Relaxed structures from a DFT study of interstitial H near the interface of HfSiO4 on Si(001)

They can include metastable forms and reference structures, such as a clean host or a free molecule. Learned potentials proposed many of the starting structures, and made any amorphous part.

A periodic cell (H5Hf19O88Si123, charge +1), relaxed in HSE06:
235
Lattice="10.8885 0 0 0 10.8885 0 -1.2979 0.0441 32.6726" pbc="T T T"
O 1.187 3.95 0.094
O 3.601 6.846 0.103
O 9.247 1.446 0.165
Si 4.825 5.794 0.429
Si 5.617 10.264 0.446
Si 0.246 5.244 0.461
Si 8.106 2.519 0.632
Si 7.418 8.673 0.629
Si 10.347 0.362 0.698
Si 2.544 7.947 0.723
Si 2.272 2.903 0.755
Si 9.326 4.201 1.737
Si 6.48 1.253 1.761
Si 6.45 6.888 1.794
Si 3.84 4.18 1.894
Si 3.837 9.547 1.856
Si 9.173 9.589 1.882
Si 1.034 1.433 2.051
Si 1.102 6.745 2.063
Si 5.194 2.72 3.125
Si 7.885 5.507 3.088
Si 2.463 0.016 3.221
Si 10.534 8.183 3.203
Si 7.849 0.043 3.28
Si 10.574 2.866 3.292
Si 5.12 8.167 3.27
Si 2.505 5.445 3.385
Si 3.793 1.44 4.536
Si 6.56 4.104 4.494
Si 1.044 9.55 4.531
Si 9.217 1.443 4.598
Si 9.184 6.833 4.566
Si 6.494 9.538 4.611
Si 1.076 4.123 4.682
Si 3.832 6.843 4.69
Si 10.604 0.049 5.909
Si 5.168 0.106 5.893
Si 5.21 5.433 5.943
Si 2.357 8.181 5.923
Si 2.439 2.731 5.976
Si 7.875 2.785 5.951
Si 10.571 5.503 5.957
Si 7.865 8.19 5.968
Si 3.564 9.796 7.109
Si 1.06 1.38 7.325
Si 6.521 1.414 7.308
Si 3.824 4.097 7.298
Si 9.257 4.108 7.329
Si 6.6 6.74 7.334
Si 1.042 6.843 7.329
Si 9.259 9.562 7.278
H 4.58 8.838 7.866
Si 7.896 0.026 8.628
Si 2.441 5.462 8.627
Si -0.282 2.745 8.687
Si 5.176 2.762 8.67
Si 7.934 5.425 8.739
Si -0.297 8.211 8.67
Si 2.39 0.067 8.753
Si 5.378 7.958 8.922
Si 3.844 1.412 10.038
Si 9.222 1.372 10.028
Si 1.114 4.111 10.022
Si 6.521 4.085 10.075
Si 3.74 6.764 10.095
Si 9.27 6.849 10.055
Si 1.059 9.517 10.067
Si 6.607 9.582 10.087
Si 5.185 0.039 11.395
Si 7.858 2.694 11.425
Si 2.503 2.783 11.388
Si 5.158 5.448 11.435
Si -0.238 5.484 11.372
Si 2.423 8.175 11.448
Si -0.311 10.896 11.381
Si 7.923 8.179 11.454
Si 1.111 1.382 12.629
Si 9.255 4.116 12.658
Si 3.841 9.557 12.728
Si 3.836 4.108 12.845
Si 1.077 6.796 12.829
Si 6.502 6.832 12.777
Si 9.254 9.561 12.818
Si 6.496 1.353 12.851
Si -0.224 2.76 13.924
Si 2.45 0.046 14.001
Si 7.864 5.398 14.042
Si 5.178 8.246 14.147
Si 5.165 2.74 14.248
Si 2.48 5.475 14.208
Si -0.306 8.166 14.167
Si 7.851 10.858 14.211
Si 9.316 1.45 15.279
Si 1.06 4.038 15.413
Si 9.093 6.822 15.427
Si 1.166 9.558 15.386
Si 3.676 1.381 15.505
Si 3.866 6.875 15.549
Si 6.617 4.074 15.573
Si 6.528 9.493 15.688
Si -0.129 0.184 16.572
Si -0.49 5.307 16.579
Si 5.636 5.877 16.703
Si 8.37 2.965 16.792
Si 2.745 8.534 16.824
Si 4.902 10.791 16.827
Si 2.009 2.437 16.876
Si 7.333 7.544 16.888
O 9.37 4.202 17.222
O 0.904 1.259 17.308
O 3.855 9.643 17.504
H 9.99 10.329 17.596
O 0.319 6.189 17.665
O 5.355 0.816 18.111
O 8.218 2.047 18.094
H 5.251 5.512 18.088
O 2.068 8.221 18.271
O 2.349 2.967 18.358
O 7.644 7.54 18.49
Hf 0.587 7.175 19.308
O 3.155 0.655 19.62
Si 4.786 1.01 19.609
O -0.322 0.455 19.829
O 9.917 8.569 19.77
Hf 3.198 9.434 19.923
Hf 8.834 1.729 19.964
Hf 1.527 2.12 20.009
O 9.818 5.895 20.009
O 4.153 7.747 20.063
O 5.089 2.462 20.218
O -0.111 3.27 20.16
O 7.496 0.405 20.309
O 4.347 5.065 20.251
O 1.957 6.265 20.308
O 1.268 9.222 20.334
O 8.333 3.649 20.441
Hf 8.246 7.301 20.37
Si -0.229 9.851 20.504
O 5.196 10.551 20.48
Si 9.717 4.4 20.724
Si 3.523 6.39 20.723
Si 4.257 3.639 21.006
O 2.716 3.196 21.093
O 7.591 8.998 21.271
Si 6.619 10.373 21.449
O 7.056 6.24 21.663
O 1.387 0.963 21.887
O 9.326 1.665 22.106
O 3.166 9.777 22.061
O -0.619 9.917 22.063
O 9.954 4.745 22.297
O 3.625 6.612 22.299
O 9.294 7.372 22.343
O 4.914 3.891 22.497
O 5.736 9.254 22.612
Si 2.66 0.31 22.722
O 6.916 0.575 22.662
O 3.82 1.369 22.931
Si 8.018 1.677 23.126
Si 9.662 6.05 23.22
Hf 7.348 8.013 23.197
Hf -0.19 0.404 23.315
Hf 6.565 5.047 23.33
Hf 4.138 8.203 23.346
O 7.345 3.12 23.369
O 5.74 6.973 23.899
O 2.088 8.002 24.037
O 8.254 5.919 24.055
O 1.836 10.912 24.099
Hf 4.559 2.703 24.201
O 0.047 6.2 24.174
O 8.907 1.005 24.352
O 7.85 9.142 24.665
Si 1.338 6.831 24.887
O 5.662 1.335 25.025
O -0.243 10.04 24.957
O 5.623 4.395 25.163
O 2.432 5.679 25.227
O 3.957 9.23 25.185
O 3.004 3.135 25.335
Hf 1.725 9.448 25.725
Hf 8.852 10.331 25.801
Si 2.52 4.403 26.215
O 0.95 7.694 26.199
Si 5.902 1.119 26.583
Si 4.512 9.299 26.707
O 7.432 0.684 26.919
O 1.068 4.284 26.943
O 9.815 1.189 26.964
O 5.633 8.196 27.085
O 5.04 10.763 27.088
Hf 5.71 4.443 27.206
O 1.184 10.645 27.22
O 5.641 2.518 27.312
O 8.967 9.193 27.419
O 3.586 4.621 27.452
O 3.148 9.131 27.544
O 7.62 4.742 27.741
Si 0.193 0.789 27.826
O 1.115 2.026 28.406
O 5.174 6.16 28.644
Si 5.78 7.67 28.634
Hf 8.393 1.114 28.678
Hf 0.587 4.105 28.781
O 9.557 3.228 28.885
Si 8.456 8.912 28.913
Si 8.637 4.616 28.988
O 7.361 7.708 29.012
O 3.518 0.854 29.083
O -0.931 5.623 29.072
O -0.605 0.321 29.192
O 7.834 10.288 29.479
Si 2.291 1.706 29.586
O 5.247 3.829 29.562
O 1.606 5.726 29.648
O 4.88 8.571 29.607
Hf 3.672 5.053 29.695
Hf 3.329 9.788 29.669
O 7.173 2.093 29.798
O -1.105 8.522 29.831
O 2.392 3.319 29.894
O 1.59 8.792 29.933
O 7.719 4.569 30.333
Si 6.548 3.418 30.434
Hf 0.16 7.027 30.39
O 1.556 0.685 30.619
Hf 0.175 10.114 30.74
O 3.963 5.405 31.593
O 3.832 10.277 31.581
O -0.951 6.116 31.739
H 6.551 8.311 31.939
O 6.122 3.212 31.974
O 0.401 8.436 32.065
O -1.042 10.794 32.075
H 1.672 2.242 32.336

A periodic cell (H5Hf19O88Si123, net moment 1 μB), relaxed in HSE06:
235
Lattice="10.8885 0 0 0 10.8885 0 -1.2979 0.0441 32.6726" pbc="T T T"
O 1.181 3.956 0.087
O 3.591 6.857 0.082
O 9.243 1.456 0.156
Si 4.814 5.806 0.436
Si 0.239 5.247 0.471
Si 5.608 10.272 0.456
Si 8.1 2.524 0.638
Si 7.403 8.679 0.635
Si 10.337 0.37 0.702
Si 2.54 7.952 0.731
Si 2.264 2.913 0.763
Si 9.318 4.206 1.746
Si 6.472 1.263 1.766
Si 6.439 6.896 1.805
Si 3.831 4.195 1.898
Si 3.83 9.554 1.864
Si 9.159 9.596 1.881
Si 1.028 1.438 2.055
Si 1.095 6.752 2.067
Si 5.184 2.733 3.124
Si 7.879 5.513 3.099
Si 2.456 0.022 3.23
Si 10.523 8.194 3.199
Si 7.838 0.049 3.287
Si 10.568 2.87 3.301
Si 5.113 8.174 3.285
Si 2.499 5.459 3.395
Si 3.797 1.445 4.536
Si 6.554 4.106 4.5
Si 1.037 9.548 4.532
Si 9.21 1.445 4.607
Si 9.184 6.84 4.571
Si 6.487 9.548 4.627
Si 1.075 4.129 4.691
Si 3.821 6.855 4.709
Si 5.146 0.111 5.899
Si 10.604 0.051 5.912
Si 5.21 5.442 5.947
Si 2.351 8.21 5.929
Si 2.438 2.73 5.978
Si 7.87 2.789 5.959
Si 10.572 5.51 5.965
Si 7.859 8.189 5.972
Si 3.528 9.836 7.101
Si 1.052 1.39 7.327
Si 6.516 1.407 7.308
Si 3.824 4.101 7.3
Si 9.253 4.114 7.338
Si 6.601 6.74 7.341
Si 1.051 6.851 7.33
Si 9.256 9.564 7.28
H 4.497 8.867 7.981
Si 7.889 0.021 8.632
Si 2.449 5.471 8.632
Si 2.374 0.087 8.735
Si -0.289 2.753 8.679
Si 5.176 2.759 8.671
Si 7.93 5.433 8.733
Si -0.292 8.212 8.67
Si 5.412 7.923 8.934
Si 3.84 1.404 10.032
Si 9.225 1.369 10.022
Si 1.119 4.111 10.015
Si 6.524 4.087 10.072
Si 3.771 6.75 10.1
Si 9.27 6.85 10.052
Si 1.071 9.523 10.059
Si 6.618 9.556 10.088
Si 5.195 0.03 11.376
Si 7.861 2.69 11.416
Si 2.509 2.781 11.382
Si 5.159 5.436 11.441
Si -0.232 5.485 11.363
Si 2.436 8.167 11.428
Si -0.308 10.891 11.374
Si 7.933 8.183 11.457
Si 1.117 1.377 12.619
Si 9.262 4.113 12.649
Si 3.849 9.552 12.713
Si 6.503 1.341 12.841
Si 3.849 4.092 12.849
Si 1.091 6.795 12.818
Si 6.511 6.826 12.77
Si 9.271 9.551 12.822
Si -0.217 2.754 13.915
Si 2.46 0.04 13.989
Si 7.873 5.394 14.036
Si 5.186 8.241 14.138
Si 5.173 2.721 14.249
Si 2.49 5.467 14.2
Si -0.286 8.161 14.169
Si 7.863 10.852 14.206
Si 9.328 1.445 15.277
Si 1.068 4.033 15.405
Si 9.106 6.816 15.423
Si 1.183 9.557 15.388
Si 3.682 1.366 15.505
Si 3.877 6.868 15.541
Si 6.626 4.066 15.564
Si 6.535 9.487 15.683
Si -0.113 0.185 16.574
Si -0.482 5.297 16.573
Si 5.647 5.87 16.695
Si 8.377 2.961 16.784
Si 2.759 8.524 16.819
Si 4.909 10.781 16.828
Si 2.019 2.435 16.87
Si 7.342 7.538 16.879
O 9.38 4.194 17.227
O 0.912 1.261 17.33
O 3.866 9.632 17.529
H 10.005 10.327 17.597
O 0.325 6.173 17.671
O 5.361 0.814 18.112
O 8.22 2.048 18.094
H 5.266 5.51 18.083
O 2.083 8.207 18.273
O 2.362 2.97 18.355
O 7.648 7.535 18.49
Hf 0.591 7.169 19.3
O 3.158 0.652 19.621
Si 4.789 1.006 19.607
O -0.321 0.454 19.828
O 9.923 8.564 19.769
Hf 3.202 9.425 19.89
Hf 8.836 1.729 19.954
Hf 1.526 2.111 19.985
O 9.818 5.892 20.011
O 4.155 7.741 20.082
O 5.091 2.457 20.222
O -0.111 3.266 20.156
O 7.502 0.402 20.307
O 4.341 5.06 20.257
O 1.953 6.263 20.318
O 1.275 9.228 20.322
O 8.334 3.646 20.444
Hf 8.248 7.298 20.361
Si -0.224 9.849 20.498
O 5.201 10.547 20.477
Si 9.72 4.396 20.722
Si 3.519 6.384 20.734
Si 4.251 3.63 21.006
O 2.712 3.184 21.087
O 7.594 8.995 21.268
Si 6.622 10.372 21.444
O 7.056 6.238 21.662
O 1.386 0.959 21.883
O 9.33 1.662 22.105
O 3.169 9.774 22.054
O -0.614 9.911 22.058
O 9.959 4.742 22.296
O 3.621 6.6 22.31
O 9.293 7.369 22.344
O 4.908 3.885 22.499
O 5.74 9.254 22.61
Si 2.659 0.305 22.713
O 6.918 0.574 22.658
O 3.817 1.367 22.934
Si 8.02 1.676 23.122
Si 9.66 6.046 23.218
Hf 7.348 8.012 23.192
Hf -0.189 0.401 23.308
Hf 6.56 5.046 23.327
Hf 4.134 8.207 23.335
O 7.346 3.119 23.364
O 5.74 6.974 23.894
O 2.086 8.002 24.035
O 8.253 5.91 24.053
O 1.836 10.907 24.093
Hf 4.554 2.701 24.203
O 0.045 6.198 24.174
O 8.907 1.005 24.349
O 7.854 9.139 24.663
Si 1.335 6.832 24.886
O 5.66 1.333 25.024
O -0.243 10.041 24.954
O 5.62 4.393 25.164
O 2.428 5.68 25.228
O 3.961 9.228 25.177
O 2.998 3.136 25.335
Hf 1.728 9.449 25.724
Hf 8.853 10.331 25.799
Si 2.517 4.404 26.218
O 0.945 7.697 26.195
Si 5.9 1.117 26.582
Si 4.508 9.297 26.703
O 7.431 0.685 26.919
O 1.065 4.287 26.948
O 9.813 1.191 26.964
O 5.629 8.193 27.08
O 5.04 10.76 27.084
Hf 5.705 4.441 27.213
O 1.185 10.658 27.206
O 5.632 2.515 27.309
O 3.584 4.624 27.45
O 8.968 9.193 27.416
O 3.141 9.132 27.532
O 7.619 4.739 27.741
Si 0.193 0.792 27.826
O 1.111 2.03 28.41
O 5.172 6.163 28.645
Si 5.779 7.672 28.631
Hf 8.393 1.113 28.68
Hf 0.585 4.111 28.789
O 9.555 3.227 28.886
Si 8.459 8.911 28.912
Si 8.635 4.615 28.99
O 7.361 7.708 29.005
O 3.511 0.858 29.082
O -0.934 5.622 29.072
O -0.604 0.316 29.189
O 7.833 10.286 29.474
Si 2.286 1.71 29.591
O 5.247 3.833 29.557
O 4.88 8.577 29.599
Hf 3.669 5.058 29.707
O 1.603 5.73 29.651
Hf 3.33 9.794 29.684
O 7.168 2.096 29.788
O -1.105 8.522 29.832
O 2.392 3.323 29.895
O 1.593 8.801 29.937
O 7.716 4.569 30.332
Si 6.545 3.418 30.435
Hf 0.16 7.032 30.41
O 1.551 0.693 30.624
Hf 0.171 10.119 30.753
O 3.959 5.413 31.595
O 3.827 10.282 31.581
O -0.956 6.119 31.741
H 6.528 8.317 31.941
O 6.116 3.212 31.97
O 0.393 8.445 32.067
O -1.056 10.804 32.068
H 1.667 2.254 32.343

A periodic cell (H5Hf19O88Si123, charge -1), relaxed in HSE06:
235
Lattice="10.8885 0 0 0 10.8885 0 -1.2979 0.0441 32.6726" pbc="T T T"
O 1.2 3.949 0.094
O 3.589 6.826 0.075
O 9.246 1.435 0.152
Si 0.249 5.233 0.488
Si 4.819 5.784 0.451
Si 5.625 10.253 0.473
Si 8.107 2.504 0.642
Si 10.349 0.357 0.706
Si 2.552 7.931 0.742
Si 7.43 8.665 0.657
Si 2.278 2.903 0.777
Si 9.324 4.188 1.748
Si 6.48 1.247 1.775
Si 6.446 6.88 1.808
Si 3.842 4.174 1.925
Si 3.842 9.533 1.873
Si 9.199 9.58 1.902
Si 1.04 1.421 2.058
Si 1.106 6.739 2.084
Si 7.887 5.5 3.101
Si 5.19 2.7 3.153
Si 2.455 10.886 3.243
Si 7.859 0.035 3.284
Si 10.58 2.856 3.303
Si 5.116 8.145 3.296
Si 10.57 8.193 3.25
Si 2.515 5.455 3.415
Si 6.564 4.093 4.502
Si 3.8 1.397 4.563
Si 9.221 1.435 4.608
Si 9.195 6.828 4.576
Si 1.111 9.512 4.612
Si 6.501 9.535 4.61
Si 1.082 4.116 4.695
Si 3.803 6.868 4.744
Si 10.606 0.03 5.907
Si 5.17 0.06 5.912
Si 5.208 5.429 5.932
Si 2.437 2.71 5.986
Si 7.884 2.787 5.962
Si 10.596 5.519 5.974
Si 7.855 8.169 5.971
Si 2.527 8.317 6.089
Si 1.038 1.366 7.33
Si 6.52 1.402 7.284
Si 3.818 4.099 7.299
Si 9.252 4.133 7.332
Si 6.537 6.765 7.342
Si 1.093 6.885 7.298
Si 9.25 9.553 7.28
Si 3.988 9.762 7.554
Si 7.869 0.011 8.623
Si 2.427 5.469 8.625
H 4.955 10.694 8.597
Si 2.357 0.051 8.736
Si -0.301 2.746 8.679
Si 5.161 2.739 8.654
Si 7.896 5.445 8.719
Si 5.181 8.107 8.706
Si -0.296 8.193 8.656
Si 3.817 1.385 10.008
Si 9.203 1.36 10.011
Si 1.101 4.11 10.011
Si 3.766 6.787 10.041
Si 9.249 6.85 10.04
Si 6.523 9.543 10.004
Si 6.497 4.083 10.054
Si 1.032 9.525 10.059
Si 5.176 0.029 11.353
Si 7.837 2.69 11.404
Si 2.502 2.786 11.366
Si -0.257 5.484 11.351
Si 5.136 5.458 11.406
Si 2.419 8.165 11.41
Si 7.887 8.2 11.403
Si -0.335 10.893 11.377
Si 1.103 1.384 12.607
Si 9.241 4.11 12.638
Si 6.499 6.831 12.742
Si 3.832 9.556 12.698
Si 6.473 1.34 12.829
Si 3.824 4.116 12.823
Si 1.067 6.801 12.803
Si 9.224 9.552 12.797
Si -0.237 2.752 13.905
Si 2.44 0.041 13.976
Si 7.85 5.397 14.018
Si -0.32 8.169 14.145
Si 5.168 8.242 14.116
Si 5.149 2.738 14.224
Si 2.466 5.476 14.187
Si 7.836 10.857 14.198
Si 9.309 1.444 15.272
Si 1.049 4.034 15.393
Si 9.085 6.818 15.409
Si 1.156 9.562 15.372
Si 3.663 1.374 15.487
Si 3.86 6.873 15.525
Si 6.605 4.069 15.55
Si 6.511 9.486 15.672
Si -0.127 0.19 16.569
Si -0.506 5.295 16.556
Si 5.628 5.873 16.684
Si 8.355 2.963 16.772
Si 2.739 8.527 16.797
Si 4.888 10.786 16.812
Si 2.004 2.438 16.858
Si 7.323 7.538 16.868
O 9.359 4.196 17.222
O 0.898 1.264 17.34
O 3.836 9.643 17.529
H 9.997 10.327 17.595
O 0.302 6.168 17.664
O 5.345 0.813 18.103
O 8.203 2.058 18.094
H 5.248 5.515 18.073
O 2.354 2.97 18.348
O 2.076 8.198 18.262
O 7.635 7.53 18.485
Hf 0.583 7.162 19.283
O 3.151 0.648 19.621
Si 4.781 1.001 19.599
O -0.327 0.451 19.825
O 9.918 8.557 19.763
Hf 3.193 9.415 19.85
Hf 8.829 1.729 19.942
Hf 1.517 2.102 19.963
O 9.809 5.886 20.008
O -0.122 3.258 20.148
O 4.145 7.734 20.078
O 5.084 2.449 20.223
O 7.501 0.396 20.3
O 4.332 5.051 20.256
O 1.943 6.255 20.308
Hf 8.24 7.292 20.347
O 1.272 9.229 20.308
O 8.325 3.642 20.451
Si -0.228 9.844 20.489
O 5.199 10.541 20.465
Si 9.714 4.39 20.719
Si 3.508 6.376 20.726
Si 4.238 3.621 21.003
O 2.701 3.172 21.077
O 7.59 8.988 21.26
Si 6.619 10.366 21.432
O 7.051 6.231 21.658
O 1.38 0.952 21.88
O 3.166 9.765 22.044
O -0.616 9.901 22.05
O 9.327 1.654 22.103
O 9.959 4.736 22.292
O 3.61 6.591 22.303
O 9.286 7.362 22.344
O 4.898 3.876 22.497
O 5.737 9.248 22.6
Si 2.656 0.295 22.703
O 6.915 0.564 22.651
O 3.813 1.357 22.932
Si 8.017 1.665 23.117
Si 9.654 6.039 23.214
Hf 7.342 8.005 23.183
Hf -0.19 0.39 23.3
Hf 6.552 5.04 23.322
Hf 4.124 8.204 23.318
O 7.335 3.105 23.362
O 5.733 6.965 23.882
O 8.248 5.896 24.049
O 2.083 7.989 24.03
O 1.837 10.892 24.085
Hf 4.561 2.687 24.202
O 0.037 6.19 24.173
O 8.902 0.993 24.346
O 7.853 9.126 24.659
Si 1.331 6.821 24.884
O -0.244 10.029 24.946
O 5.664 1.313 25.021
O 5.622 4.382 25.164
O 2.419 5.664 25.225
O 3.965 9.213 25.168
O 3.002 3.125 25.33
Hf 1.735 9.437 25.72
Hf 8.856 10.318 25.796
Si 2.52 4.391 26.217
O 0.943 7.687 26.192
Si 5.904 1.099 26.58
Si 4.509 9.276 26.698
O 7.436 0.673 26.919
O -1.069 1.175 26.964
O 1.071 4.268 26.95
O 5.63 8.17 27.07
O 5.048 10.737 27.08
Hf 5.707 4.424 27.218
O 1.197 10.657 27.188
O 5.625 2.496 27.301
O 3.589 4.614 27.444
O 8.979 9.178 27.412
O 3.139 9.115 27.52
O 7.625 4.714 27.739
Si 0.201 0.777 27.826
O 1.117 2.013 28.415
O 5.18 6.146 28.646
Si 5.787 7.654 28.624
Hf 8.404 1.092 28.682
Hf 0.592 4.095 28.794
O 9.562 3.202 28.888
Si 8.474 8.89 28.91
Si 8.642 4.591 28.99
O 7.372 7.69 28.99
O 3.52 0.845 29.082
O -0.928 5.597 29.073
O -0.59 0.29 29.185
O 5.253 3.816 29.55
O 7.844 10.264 29.471
Si 2.295 1.694 29.595
O 4.894 8.566 29.587
Hf 3.675 5.042 29.721
O 1.61 5.712 29.654
Hf 3.346 9.785 29.705
O 7.168 2.077 29.775
O -1.092 8.499 29.83
O 2.401 3.307 29.895
O 1.612 8.79 29.942
O 7.72 4.546 30.329
Si 6.548 3.396 30.435
Hf 0.17 7.013 30.432
O 1.563 0.675 30.626
Hf 0.182 10.101 30.763
O 3.962 5.39 31.599
O 3.85 10.261 31.587
O -0.949 6.098 31.746
O 6.12 3.185 31.965
H 6.551 8.311 31.958
O 0.402 8.426 32.069
O -1.051 10.798 32.058
H 1.683 2.256 32.348
